Formula & Symmetry & Case & Functional & Remark & Result & observed \\
\hline
monoclinic HfSnGe$_{2}$O$_{8}$ & C2/m & - & PET-OMAD-S (machine-learned potential) & without LO-TO splitting & top zone-centre optical mode 784 cm-1 & - \\
monoclinic Al$_{4}$N$_{3}$P & Cm & shear strain of +2.25% between the [010] and [100] directions & GGA-PBEsol & without LO-TO splitting & top zone-centre optical mode 641 cm-1 & - \\
In3AlSe6 & R3 & - & DFT-LDA & - & computed bandgap energy 0.00 eV & - \\
rock-salt SrO & - & - & GGA-PBEsol & - & average lattice thermal conductivity at 300 K 11.97 W/m·K; κ$_{l}$,avg (300 K, no isotope scattering) 12.01 W/m·K & thermal conductivity = 11 W/(m K) (rocksalt, 270 K) \\
W2Al3 & P4/m & - & r2SCAN meta-GGA & - & crystallographic density D$_{x}$ 9.871 g/cm³; mean nearest-neighbor separation 2.614 Å; a-axis length 6.022 Å; c-axis lattice parameter 4.162 Å; ⟨d⟩ from the W site to its 12 NNs 2.784 Å & - \\
tetragonal SrCa$_{2}$Al & P4/mmm & - & HSE06 hybrid DFT & - & computed bandgap energy 0.00 eV & - \\
triclinic CuHg$_{2}$GaTeS$_{3}$ & P1 & - & GGA-PBEsol & - & Hill shear modulus 21.99 GPa; Young's modulus (Voigt–Reuss–Hill average) 59.11 GPa; maximum zone-centre vibrational frequency of the computational cell 325.8 cm-1; ΔH$_{mix}$ relative to CuHg$_{2}$GaTe$_{4}$ (I$\bar{4}$) and CuHg$_{2}$GaS$_{4}$ (I$\bar{4}$) 21.64 meV per atom; Poisson's ratio (Voigt–Reuss–Hill average) 0.344; longitudinal wave velocity of the polycrystalline aggregate 3.716 km/s & - \\
tetragonal HfCuSi$_{2}$ & P4/nmm & +2.4% biaxial strain parallel to (001), zero out-of-plane strain & r2SCAN+SOC & - & density of electronic states g(E) within roughly 0.2 eV on either side of the Fermi level 0.394 states/eV per atom; strain energy per atom 17.76 meV per atom; ⟨σ$_{∥}$⟩ (tension positive) 7.375 GPa & - \\
monoclinic MgCdHgZnSe$_{4}$ & Pm & - & r2SCAN meta-GGA & - & conduction-band effective mass 0.11 mₑ & - \\
AlIrF6 & R-3 & - & r2SCAN meta-GGA & - & incompressibility 55 GPa & - \\
cubic Ti$_{2}$WPt & Fm$\bar{3}$m & - & HSE06 hybrid DFT & - & Poisson's ratio (Voigt–Reuss–Hill average) 0.289; longitudinal wave velocity of the polycrystalline aggregate 5.346 km/s; aggregate shear-wave velocity V$_{S}$ 2.910 km/s; Debye temperature derived from elastic moduli 389.4 K & - \\
rhombohedral Ga & R$\bar{3}$m & at 3 gigapascals & r2SCAN meta-GGA & - & lowest ω$_{opt}$(Γ) (< 0 if imaginary) 43.10 cm-1 & - \\